single cobalt atom substituted into the tantalum lattice 2.2 Å beneath the (110) face by rev-vdW-DF2 (remark: its moment differs between functionals, so its structure may too) => change in the slab's magnetic moment 0.2 μB